According to r²SCAN+rVV10, RbLa$_{4}$InTe$_{4}$ in P$\bar{3}$m1, trigonal has a crystal density of 5.71 g/cm3, an energy above the convex hull of competing phases of 15 meV/atom, a cohesive energy per atom of 4.60 eV/atom and a total DOS at the Fermi energy of 0.51 per eV per atom. According to r2SCAN, KLa$_{2}$Y$_{2}$In$_{2}$N$_{3}$ in R$\bar{3}$m, rhombohedral has a crystal density of 5.65 g/cm3, an energy above the convex hull of competing phases of 190 meV/atom, a cohesive energy per atom of 4.71 eV/atom and a total DOS at the Fermi energy of 0.50 per eV per atom. According to r²SCAN+U, NiW$_{2}$O$_{6}$ in P4$_{2}$/mnm, tetragonal has a crystal density of 8.96 g/cm3 and an energy above the convex hull of competing phases of 57 meV/atom. At the r2SCAN level, Cr$_{5}$Ge$_{3}$ in Cc, monoclinic shows a mean atomic volume of 15 Å³/atom.